First-principles data

Ga2Y4O(100) slab [I4/mmm], film 9.0 angstroms in thickness by MACE-MPA-0 (machine-learned potential) (remark: doubtful: the cells may differ in a second way, such as a distortion that only some of them made, so their differences needn't come from the stated change) → surface energy γ 0.92 J/m2
Ga2Cu2ScCa [P-3m1], neutral V_{Ca}, 36 atoms per supercell by r²SCAN → DOS within ~0.4 eV of EF 0.511 states/eV per atom
AlGa2In3P6 [Pm], neutral V_{In} (site 3 of 3), 24-atom supercell, referenced to the pure elements by LDA (remark: doubtful: it includes the strain energy of another functional's geometry) → defect formation energy 4.31 eV
Mg6MnGa2, (10-10) film, about 14 Å thick (on the ordered crystal's own axes), with In for the outermost Ga by GGA-PBEsol → mean NN distance 2.855 Å, geometric thickness (center to center of the outermost atoms) 12.13 Å, dNN between a substituted site and the rest of the film 2.897 Å
Nb2ZrC3 [Immm], neutral N_{i}, 30 atoms per supercell by r²SCAN → largest displacement magnitude among host-lattice atoms 0.426 Å
Al3Fe2Ca [Cmcm], neutral V_{Al} (7-fold site), 24 atoms per supercell by PBEsol+DMFT → long-time d-shell moment in the paramagnet (maximum over sites) 1.663 Bohr magnetons, instantaneous d-shell moment (maximum over sites) 2.239 Bohr magnetons
InGaAs2 [R-3m] by r²SCAN+SOC → calculated bandgap 0.00 eV; vs experimental value: Ga0.5In0.5As (alloy, F-43m): band gap 0.72 eV (polycrystal, 300 K, direct, n = 5e16 to 2.5e18 cm-3, photoconductivity)
rock-salt GaTe, Bi_{Ga}, 1/27 substitution by GGA-PBEsol (remark: doubtful) → DOS within ~0.4 eV of EF 0.462 states/eV per atom
MoPt2Ag [P4/mmm], (110) surface, 5.9 Å film by HISS+SOC → workfunction 4.79 eV
Pd5CoFe6(001) slab [Immm], film 5.6 angstroms in thickness by EAM (force field) → surface energy γ 1.69 J/m2
Pb2MgI6 [C2/m], two-dimensional (2D) nanosheet, 3 ML by r²SCAN+D3(BJ) → ionization potential 6.30 eV
Ba2Ca2SbBiS [I4mm], Se substituting for S, 1 in 5 by GGA-PBEsol → energy of substitution 0.81 eV
CdMg3Zn2O6 [Cm] by MACE-MPA-0+D3(BJ) (machine-learned potential) → E_f -2.13 eV/atom
Ga6Ta10C [P-31m], Ge_{Ga}, 1/12 substitution by r²SCAN+SOC (remark: doubtful: it includes the strain energy of another functional's geometry) → energy of substitution -0.40 eV
Sn6NiCo3Y [Cm] by MACE-MPA-0 (machine-learned potential) → V/N 19.2 A^3/atom
LaOBr [P4/nmm] by MS-PBEl (remark: doubtful: it includes the strain energy of another functional's geometry) → E_f -3.04 eV/atom
AlGaIn4Sb6 [Pmm2] by HSE06 (remark: doubtful) → DOS within ~0.4 eV of EF 0.399 states/eV per atom
Pd3AuSb8 [R-3] by GGA-PBEsol → DOS within ~0.4 eV of EF 0.352 states/eV per atom
Ga6NP4As [R3] by GGA-PBEsol → E_f -0.33 eV/atom
SnAu2SrSe2S2 [C2] by GGA-PBEsol → V/N 26.0 A^3/atom
Ni2AuCu8 [C2/m], (001) surface, 5.5 Å film by r²SCAN → surface energy γ 2.25 J/m2
Ti2Ni3Cu3 [R32] by r²SCAN → unit-cell parameter a 6.775 Å, cell length c 7.358 Å, density 7.877 g/cm^3, mean NN distance 2.384 Å, min. internuclear distance 2.339 Å
Yb2H2BrCl [P4mm] by r²SCAN → K0 30 GPa
InCu2Mg(110) slab [Fm-3m], film 4.4 angstroms in thickness by HSE06 (remark: doubtful) → workfunction 4.01 eV